Calculated properties

When the transition state of the gas-phase ligand exchange Ru(CH3)Cp(CO)2 + SiH3N(CH3)2 → Ru(N(CH3)2)Cp(CO)2 + SiH3CH3 (on the singlet potential energy surface) is calculated with ωB97X-D3(BJ), the Ru-C distance (breaking bond) is 2.41 angstrom, the Mayer bond order (MBO) of the Ru–C bond being broken is 0.40, the Si-N distance (breaking bond) is 1.87 angstrom, the Mayer bond order (MBO) of the Si–N bond being broken is 0.70, the length of the forming Ru–N bond is 2.10 angstrom and the MBO(Ru···N) for the bond being formed is 0.48.
When the transition state of the gas-phase protolysis Ru(MeCp)2 + CH3OH → Ru(CH3O)(MeCp) + MeCpH (singlet path; MeCpH: 1-methylcyclopentadiene) is calculated with ωB97X-D3(BJ), the Ru-C distance (breaking bond) is 2.17 angstrom, the Mayer bond order (MBO) of the Ru–C bond being broken is 1.38, the H-O distance (breaking bond) is 1.32 angstrom, the Mayer bond order (MBO) of the H–O bond being broken is 0.32, the length of the forming Ru–O bond is 2.09 angstrom and the MBO(Ru···O) for the bond being formed is 0.43.
We ran ωB97X-D3(BJ) on the gas-phase reaction Ru(dmpd)2 + C6H5OH → Ru(OC6H5)(dmpd) + Hdmpd (second reactant: a molecular model of a phenolic hydroxyl; surface modeled: an oxidised carbon mask, or a resist; Hdmpd: 2,4-dimethyl-1,3-pentadiene, dmpd: 2,4-dimethylpentadienyl) and found that its bond length r(Ru–C) (reactant 1, reacting bond) is 2.15 angstrom, its Mayer bond order of the reacting Ru-C bond in the first reactant is 2.79, its q_Hirshfeld(Ru) in the first reactant is 0.38 e, its separation between the H and O atoms of the second reactant's reacting bond is 0.96 angstrom and its Mayer bond order of the reacting H-O bond in the second reactant is 0.96.